With derived from a calculation of effective masses (r2SCAN on HSE06's structure, without spin-orbit coupling), we obtain for K3TlF4 (I4/mmm, #139) a ratio of the heavier carrier's mean mass to the lighter one's in r2SCAN of 1.14. Calculations on LuBr3 (R-3) with derived from a calculation of effective masses (r2SCAN on HSE06+D3's structure, without spin-orbit coupling) yield a ratio of the heavier carrier's mean mass to the lighter one's in r2SCAN of 1.16.